{"formula": "KNaCoO₃", "sg": "I4mm", "xc": "r²SCAN+U", "largest atom-resolved magnetic moment [μ_B]": 2.87, "net magnetization [T]": 0.00, "energy gain of the FM state over the most stable alternative spin configuration [meV per magnetic atom]": -114.5}
{"formula": "RbMnO₂", "sg": "P-4", "xc": "r²SCAN", "largest atom-resolved magnetic moment [μ_B]": 3.27, "net magnetization [T]": 0.18, "absolute value of the spin polarization at E_F [%]": 38, "energy gain of the FM state over the most stable alternative spin configuration [meV per magnetic atom]": -10}
{"formula": "BeMnSe2", "sg": "I-42d", "xc": "r²SCAN+rVV10", "largest atom-resolved magnetic moment [μ_B]": 4.22, "net magnetization [T]": 0.00, "energy gain of the FM state over the most stable alternative spin configuration [meV per magnetic atom]": -107}
{"formula": "EuPtCd", "sg": "Pnma", "xc": "r²SCAN", "largest atom-resolved magnetic moment [μ_B]": 6.77, "net magnetization [T]": 1.18, "absolute value of the spin polarization at E_F [%]": 45, "energy gain of the FM state over the most stable alternative spin configuration [meV per magnetic atom]": 9}
{"formula": "CeHf₃N₅", "sg": "Cmcm", "xc": "PBE", "largest atom-resolved magnetic moment [μ_B]": 0.32, "net magnetization [T]": 0.04, "absolute value of the spin polarization at E_F [%]": 72, "energy gain of the FM state over the most stable alternative spin configuration [meV per magnetic atom]": 2.3}
{"formula": "ThOs₂O₆", "sg": "P2₁/m", "xc": "r²SCAN", "largest atom-resolved magnetic moment [μ_B]": 0.38, "net magnetization [T]": 0.00, "energy gain of the FM state over the most stable alternative spin configuration [meV per magnetic atom]": -12}
{"formula": "Li2TiVO4", "sg": "P2/m", "xc": "r²SCAN+U", "remark": "the magnetic order is undecided", "largest atom-resolved magnetic moment [μ_B]": 2.14, "net magnetization [T]": 0.00, "absolute value of the spin polarization at E_F [%]": 0.0, "energy gain of the FM state over the most stable alternative spin configuration [meV per magnetic atom]": -223}
{"formula": "Mn₂SnF₁₂", "sg": "R-3", "xc": "r²SCAN+U", "remark": "the magnetic order is undecided", "largest atom-resolved magnetic moment [μ_B]": 2.35, "net magnetization [T]": 0.35, "energy gain of the FM state over the most stable alternative spin configuration [meV per magnetic atom]": 0.0}
{"formula": "NaCa₂Fe₂O₅", "sg": "C2", "xc": "PBE+U", "largest atom-resolved magnetic moment [μ_B]": 3.90, "net magnetization [T]": 0.00, "energy gain of the FM state over the most stable alternative spin configuration [meV per magnetic atom]": -13}
{"formula": "Gd₂PtHfO₄", "sg": "P4/mmm", "xc": "PBE", "largest atom-resolved magnetic moment [μ_B]": 6.75, "net magnetization [T]": 0.00, "absolute value of the spin polarization at E_F [%]": 0.0, "energy gain of the FM state over the most stable alternative spin configuration [meV per magnetic atom]": -2}
{"formula": "KFePdF₆", "sg": "F-43m", "xc": "r²SCAN+U", "largest atom-resolved magnetic moment [μ_B]": 4.12, "net magnetization [T]": 0.59}
{"formula": "GdMg₄Cu₂Au₂", "sg": "I4/mmm", "xc": "r²SCAN", "largest atom-resolved magnetic moment [μ_B]": 7.21, "net magnetization [T]": 0.00, "absolute value of the spin polarization at E_F [%]": 0.0, "energy gain of the FM state over the most stable alternative spin configuration [meV per magnetic atom]": -7}
{"formula": "Rh₂Pt₇B", "sg": "R3m", "xc": "r²SCAN", "largest atom-resolved magnetic moment [μ_B]": 0.21, "net magnetization [T]": 0.11, "absolute value of the spin polarization at E_F [%]": 9, "energy gain of the FM state over the most stable alternative spin configuration [meV per magnetic atom]": 0.0}
{"formula": "Sc2Pb", "sg": "Pnma", "xc": "r²SCAN", "remark": "the magnetic order is undecided", "largest atom-resolved magnetic moment [μ_B]": 0.21, "net magnetization [T]": 0.00, "absolute value of the spin polarization at E_F [%]": 0.0, "energy gain of the FM state over the most stable alternative spin configuration [meV per magnetic atom]": 0.0}
{"formula": "FeRhO4", "sg": "I41md", "xc": "r²SCAN+U", "largest atom-resolved magnetic moment [μ_B]": 3.71, "net magnetization [T]": 0.57, "absolute value of the spin polarization at E_F [%]": 83, "energy gain of the FM state over the most stable alternative spin configuration [meV per magnetic atom]": 18}
{"formula": "alpha-ferrous sulfate", "observed": "ordered moment 4.1 μB (orthorhombic, for Fe, 4.2 K)", "xc": "r²SCAN", "largest atom-resolved magnetic moment [μ_B]": 3.40, "net magnetization [T]": 0.00, "energy gain of the FM state over the most stable alternative spin configuration [meV per magnetic atom]": -11}